PBEsol+DMFT gives monoclinic FeNi2Te4 in C2/m ((001) biaxial strain, ε = +2%) a maximum dynamically screened moment of a d shell in the paramagnetic state of 0.919 Bohr magnetons, a largest unscreened (instantaneous) d-shell local moment of 1.900 Bohr magnetons and a quasi-particle mass in units of the bare band mass of 1.648.
LDA predicts that InGa4N3As2 in R3m has a formation energy from the elements of -0.23 eV per atom.
HSE06+BSE gives La2B2O4SeS in Cm (remark: doubtful) an exciton binding energy (lowest direct state) of 0.884 eV, an energy of the lowest optically active exciton of 3.090 eV and a refractive index at 589 nm including excitonic effects of 2.112.
r2SCAN+SOC gives Y2BiO2 in I4/mmm an average volume per atom of 20.1 Å3/atom.
SOGGA gives ZrCu2Ni2Ga in Imm2 a calculated band gap of 0.00 eV.
revTPSS predicts that tetragonal Zr2RuHg in P4/mmm has a near-Fermi-level density of states (DOS, window half-width ≈ 0.2 eV) of 0.701 states/eV per atom and a ⟨v_F⟩ of 3.474 10⁵ m/s.
PBEsol predicts that trigonal VWN in P31m has an electrical resistivity at 300 K of 46.7 μΩ-cm.
PET-MAD-S 1.6 (machine-learned potential) predicts that Li2LaAgI6 in P-3m1 has a formation energy from the elements of -1.34 eV per atom.